Computed values

formula; symmetry; system; theory; remark; result
interstitial oxygen in amorphous Ga2O3; -; site hosting a peroxide (O–O) dimer at q = 0, O neighbours Ga at 2.14 and 2.16 Å, partner O neighbours Ga at 1.84 Å; HSE06; "a learned potential made the glass; not checked against measurements, and a related check on crystals missed; a single hole may be bound too weakly; one site in one model; a lower form of another sort isn't counted"; transition level ε(-1/-2) measured from the VBM 1.23 eV
triclinic Ge4SeS3; #2; Ge-site Ni (NiGe), ordered alloy, Wyckoff position 2i, coordinated by 3 S at an average distance of 2.44 Å; HSE06; "less sure for a partly filled d or f shell; this method missed its lab check"; "transition level ε(0/-1) measured from the VBM 0.60 eV; transition level ε(0/-1) measured down from the CBM 1.04 eV"
cubic Al4Sb3As; #215; P interstitial (P(i)), alloy with ordered site occupancies; G₀W₀@r2SCAN + r2SCAN+rVV10 relaxation energies; "a lower state may be missing; the guest may have taken a host atom's site; spin-orbit coupling matters here, and is left out; a charge may not be stable; not converged with the cell's size; not checked against measurements"; transition level ε(+3/+1) measured from the VBM 0.18 eV
Co on W's site beside O on Se's site in free-standing monolayer 2H-WSe2; -; -; r2SCAN+rVV10; such values missed their lab check; "transition level ε(+1/0) measured from the VBM 0.18 eV; transition level ε(+1/0) measured down from the CBM 1.52 eV; ε(+1/0) vs. vacuum -5.16 eV; transition level ε(0/-1) measured from the VBM 1.16 eV; transition level ε(0/-1) measured down from the CBM 0.54 eV; ε(0/-1) vs. vacuum -4.18 eV"
zincblende gallium arsenide; #216; W interstitial (W(i)), spin magnetic moments of 3 and 2 μB in charge states +3 and +2, respectively; HISS; this method missed its lab check; "transition level ε(+3/+2) measured from the VBM 0.15 eV; transition level ε(+3/+2) measured down from the CBM 1.57 eV"
cubic GaAl3P4; #215; Ga-site Ba (BaGa), alloy with ordered site occupancies; r2SCAN with HSE06 band edges; this method missed its lab check; "transition level ε(+1/0) measured from the VBM 0.46 eV; transition level ε(+1/0) measured down from the CBM 1.85 eV; transition level ε(0/-1) measured from the VBM 1.08 eV; transition level ε(0/-1) measured down from the CBM 1.23 eV"
cubic lanthanum oxide; #206; Au interstitial (Au(i)); r2SCAN with HSE06 band edges; "a lower state may be missing; spin-orbit coupling matters here, and is left out; less sure for a partly filled d or f shell; r2SCAN misplaces the host's 4f levels; the carriers may be the host's own; the host's gap may be too narrow; the guest may have taken a host atom's site"; "transition level ε(+1/-1) measured from the VBM 2.97 eV; transition level ε(+1/-1) measured down from the CBM 1.95 eV"
bixbyite In2O3; Ia-3; Te on O's site, net spin 0 μB at charge +6 and 1 μB at charge +5, in a metastable form at charge +6; DD-r2SCAN; "it has rearranged away from the named sites; a lower state was found; one charge is never the lowest (negative U); an unsure charge correction"; "transition level ε(+6/+5) measured from the VBM 1.72 eV; transition level ε(+6/+5) measured down from the CBM 1.80 eV"
corundum (alumina); -; Ag interstitial (Ag(i)), ground-state structure at each charge state q; DD-r2SCAN; "the same atoms are lower as another defect; not checked against measurements"; "transition level ε(+2/+1) measured from the VBM 2.88 eV; rate of change with pressure of ET − EV for the (+2/+1) level -3 meV/GPa; shift per unit pressure of the (+2/+1) trap depth measured from the conduction band edge, EC − ET 53 meV/GPa"
cubic InAl3P4; #215; Ta interstitial (Ta(i)), alloy with ordered site occupancies; r2SCAN with HSE06 band edges; "a lower state may be missing; spin-orbit coupling matters here, and is left out; less sure for a partly filled d or f shell; the host's gap may be too narrow"; "transition level ε(+2/+1) measured from the VBM 1.26 eV; transition level ε(+2/+1) measured down from the CBM 1.14 eV; transition level ε(+1/0) measured from the VBM 1.80 eV; transition level ε(+1/0) measured down from the CBM 0.61 eV"
polar orthorhombic hafnium oxide; #29; Ta–Sc defect pair (TaHf–ScHf), ground-state structure at each charge state q; r2SCAN; "its two charges lie on unlike sites or axes; not checked against measurements"; "transition level ε(0/-1) measured from the VBM 4.11 eV; rate of change with pressure of ET − EV for the (0/-1) level 16 meV/GPa; shift per unit pressure of the (0/-1) trap depth measured from the conduction band edge, EC − ET -5 meV/GPa"
monoclinic ZrO2; P21/c; Tc on Zr's site, net spin 1 μB at charge -2 and 2 μB at charge -3; DD-r2SCAN; "the spin is unsure; one charge is never the lowest (negative U)"; "transition level ε(-2/-3) measured from the VBM 5.45 eV; transition level ε(-2/-3) measured down from the CBM 0.56 eV"